First-principles data

Formula, System, Theory, Remark, Thermochemical threshold energy at 0 K [eV]
the gas-phase ion-pair formation e⁻ + CF3OH → CF2OH⁺ + F⁻ + e⁻, parent molecule: trifluoromethanol, ωB97M-V//ωB97X-D3(BJ), not checked against measurements, 9.85
dissociative electron capture by gaseous RuCl3(NH2) to give RuCl2(NH2)⁻ and atomic chlorine, -, ωB97M-V//ωB97X-D3(BJ), not checked against measurements, -0.09
ion-pair dissociation of gaseous In(OH2) into In⁻ and H2O⁺ by electron impact, -, B2GP-PLYP-D3(BJ)//ωB97X-D3(BJ), not checked against measurements; an atom's spin-orbit lowering may be too small, 12.37
gas-phase dissociative electron attachment e⁻ + Ge(allyl)Cl3 → GeCl3 + allyl⁻, -, ωB97M-V//ωB97X-D3(BJ), not checked against measurements, 2.18
gas-phase dissociative electron attachment e⁻ + Si(OH)2(OMe)2 → Si(OH)(OMe)2 + OH⁻, -, r2SCAN-D4//ωB97X-D3(BJ), not checked against measurements, 4.00
dipolar dissociation (DD) channel e⁻ + AlF(NH2)2 → [NH2]⁻ + [AlF(NH2)]⁺ + e⁻ (gas phase), -, r2SCAN-D4//ωB97X-D3(BJ), not checked against measurements, 11.54
EI fragmentation VCl + e⁻ → Cl⁺ + V + 2e⁻ in the gas phase, -, r2SCAN-D4//ωB97X-D3(BJ), not checked against measurements; a ground state's spin is unsure, 17.96
gas-phase dissociative ionization e⁻ + PbMe → Pb⁺ + CH3 + 2 e⁻, -, ωB97M-V//ωB97X-D3(BJ), not checked against measurements, 8.55
loss of F⁻ from SF5 on gas-phase electron attachment to leave neutral SF4, -, PBE0-D3(BJ)//ωB97X-D3(BJ), not checked against measurements, -1.45
fragmentation of an isolated Se(SH)2 molecule into Se(SH)⁻ and SH upon electron attachment, -, ωB97M-V//ωB97X-D3(BJ), not checked against measurements, 0.21
ion-pair production in the gas phase (e + FeI2(CO)2 → FeI(CO)2⁺ + I⁻ + e), -, B2GP-PLYP-D3(BJ)//ωB97X-D3(BJ), not checked against measurements; a ground state's spin is unsure, 6.90
"gas-phase electron–TaCl5(NH3) collision process yielding the TaCl4(NH3)⁺ fragment ion, a neutral Cl atom and 2 free electrons", -, ωB97M-V//ωB97X-D3(BJ), not checked against measurements, 10.46
fragmentation of an isolated Mo(CO)2(PH3) molecule into Mo(CO)2⁻ and PH3 upon electron attachment, -, PBE0-D3(BJ)//ωB97X-D3(BJ), not checked against measurements, 0.68
the gas-phase ion-pair formation e⁻ + Co(CO)2(NO)(NCMe) → Co(CO)(NO)(NCMe)⁻ + CO⁺ + e⁻, NCMe: acetonitrile, B2GP-PLYP-D3(BJ)//ωB97X-D3(BJ), not checked against measurements, 15.05
the gas-phase dissociative electron attachment e⁻ + BMe2(OMe) → BMe2 + OCH3⁻, -, r2SCAN-D4//ωB97X-D3(BJ), not checked against measurements, 4.09
gas-phase dissociative electron attachment e⁻ + HfCp(NMe2)2 → Hf(NMe2)2⁻ + Cp, -, ωB97M-V//ωB97X-D3(BJ), not checked against measurements, 4.26